Task: estimate the MS-B86bl result for TiSnO4 (I41md).
Answer: energy of mixing from SnO2 and TiO2 in the P42/mnm structure 39.24 meV/atom